Within r2SCAN+rVV10, a neutral S atom on As's site in clean GaAs(001)-β2(2×4) (2.55 nm² cell) (remark: includes a rearrangement of the surface; the reference has a trapped carrier, so it depends on that one's depth) is found to have a mean length of the S atom's bonds to the host (in the third atomic layer (a threefold site next to one anion)) of 2.25 Å.